Computed values

[r2SCAN+rVV10] CuK2Rb3As2 (R-3m): shortest Cu–As distance = 2.31 angstrom, shortest K–As distance = 3.39 angstrom, shortest Rb–Cu distance = 3.42 angstrom, shortest Rb–K distance = 3.58 angstrom
[DFT (r2SCAN)] IrNa4SbO6 (C2): shortest Sb–O distance = 2.03 angstrom, shortest Ir–O distance = 2.10 angstrom, shortest Na–O distance = 2.27 angstrom
[DFT (r2SCAN)] SnMgTl2O6 (R3): shortest Sn–O distance = 2.05 angstrom, shortest Mg–O distance = 2.08 angstrom, shortest Tl–O distance = 2.18 angstrom
[r2SCAN+U] NaRa2PuO6 (Fm-3m): shortest Pu–O distance = 2.00 angstrom, shortest Na–O distance = 2.33 angstrom, shortest Ra–O distance = 3.06 angstrom
[DFT (r2SCAN)] PaLi2F6 (P-31m): shortest Li–F distance = 2.00 angstrom, shortest Pa–F distance = 2.21 angstrom
[r2SCAN+U] CrBi3O7 (C2221): shortest Cr–O distance = 1.94 angstrom, shortest Bi–O distance = 2.21 angstrom
[DFT (r2SCAN)] InRh4Ca2As3 (P-4m2): shortest Rh–As distance = 2.37 angstrom, shortest Rh–In distance = 2.62 angstrom, shortest Ca–Rh distance = 3.15 angstrom
[DFT (r2SCAN)] CuEr3GeS7 (P63): shortest Ge–S distance = 2.20 angstrom, shortest Cu–S distance = 2.21 angstrom, shortest Er–S distance = 2.70 angstrom
[DFT (r2SCAN)] PdTa3N (Cmcm): shortest Ta–N distance = 2.13 angstrom, shortest Ta–Pd distance = 2.73 angstrom
[DFT (r2SCAN)] Pt3Pd2Sr (P6/mmm): shortest Pd–Pt distance = 2.69 angstrom, shortest Sr–Pd distance = 3.12 angstrom
[DFT (r2SCAN)] Ce5LiS8 (I-4): shortest Li–S distance = 2.83 angstrom, shortest Ce–S distance = 2.85 angstrom
[DFT (r2SCAN)] CuNi5Sb2 (I4/mmm): shortest Ni–Cu distance = 2.62 angstrom, nearest-neighbour spacing d(Ni–Ni) = 2.62 angstrom, shortest Ni–Sb distance = 2.62 angstrom
[DFT (r2SCAN)] CrWB2 (Amm2): nearest-neighbour spacing d(B–B) = 1.81 angstrom, shortest Cr–B distance = 2.25 angstrom, shortest W–B distance = 2.29 angstrom
[DFT (r2SCAN)] RhAgSe2 (P63/mmc): shortest Ag–Se distance = 2.49 angstrom, shortest Rh–Se distance = 2.49 angstrom
[DFT (r2SCAN)] RuBi2CaO6 (C2): shortest Ru–O distance = 1.95 angstrom, shortest Bi–O distance = 2.18 angstrom, shortest Ca–O distance = 2.25 angstrom
[DFT (r2SCAN)] Al2CrV3C2 (P3m1): shortest Cr–C distance = 1.98 angstrom, shortest V–C distance = 2.01 angstrom, shortest Cr–Al distance = 2.71 angstrom, shortest V–Al distance = 2.72 angstrom
[DFT (r2SCAN)] Ce3UN6 (R-3): shortest U–N distance = 2.18 angstrom, shortest Ce–N distance = 2.33 angstrom
[DFT (r2SCAN)] Na3Y3B4O12 (P63mc): shortest B–O distance = 1.37 angstrom, shortest Y–O distance = 2.27 angstrom, shortest Na–O distance = 2.39 angstrom
[DFT (r2SCAN)] Pb2Na7KO7 (P21/c): shortest Pb–O distance = 2.08 angstrom, shortest Na–O distance = 2.26 angstrom, shortest K–O distance = 2.67 angstrom
[r2SCAN+rVV10] SnAg2NaF8 (P2/m): shortest Sn–F distance = 1.96 angstrom, shortest Ag–F distance = 2.16 angstrom, shortest Na–F distance = 2.18 angstrom
[r2SCAN+rVV10] C11H11ClN2O2S (P-1): shortest C–Cl distance = 1.74 angstrom
[DFT (r2SCAN)] Ni4ZnAl (C2/m): shortest Ni–Al distance = 2.47 angstrom, shortest Ni–Zn distance = 2.49 angstrom
[r2SCAN+rVV10] C26H18N8O6 (P-1): shortest H–O distance = 1.00 angstrom, shortest H–N distance = 1.01 angstrom, shortest C–H distance = 1.08 angstrom, shortest C–O distance = 1.22 angstrom, shortest C–N distance = 1.30 angstrom, nearest-neighbour spacing d(C–C) = 1.38 angstrom
[r2SCAN+U] BaCu(SeO4)2 (P-1): shortest Se–O distance = 1.63 angstrom, shortest Cu–O distance = 1.99 angstrom, shortest Ba–O distance = 2.90 angstrom
[DFT (r2SCAN)] ScNiCuGa (F-43m): shortest Ni–Ga distance = 2.63 angstrom, shortest Sc–Cu distance = 2.63 angstrom, shortest Sc–Ni distance = 2.63 angstrom
[r2SCAN+rVV10] CeAgRbBr6 (P-31c): shortest Ce–Br distance = 2.80 angstrom, shortest Ag–Br distance = 2.84 angstrom, shortest Rb–Br distance = 3.36 angstrom
[DFT (r2SCAN)] NbCuO3 (P-1): shortest Cu–O distance = 1.88 angstrom, shortest Nb–O distance = 1.91 angstrom
[r2SCAN+rVV10] YTbRb2S4 (P2/m): shortest Y–S distance = 2.76 angstrom, shortest Tb–S distance = 2.77 angstrom, shortest Rb–S distance = 3.30 angstrom
[r2SCAN+rVV10] Bi4Al2Ba3 (C2/c): shortest Al–Bi distance = 2.78 angstrom, shortest Ba–Bi distance = 3.49 angstrom
[DFT (r2SCAN)] In9Cu4Sc11 (Cmmm): shortest Sc–Cu distance = 2.70 angstrom, shortest Cu–In distance = 2.87 angstrom, shortest Sc–In distance = 2.98 angstrom
[r2SCAN+rVV10] C16H11Cl7CoN3 (P-1): shortest C–H distance = 1.08 angstrom, shortest C–N distance = 1.33 angstrom, nearest-neighbour spacing d(C–C) = 1.39 angstrom, shortest C–Cl distance = 1.71 angstrom, shortest Co–N distance = 1.84 angstrom, shortest Co–Cl distance = 2.25 angstrom
[DFT (r2SCAN)] AgRaO2 (P4/mmm): shortest Ag–O distance = 2.15 angstrom, shortest Ra–O distance = 2.89 angstrom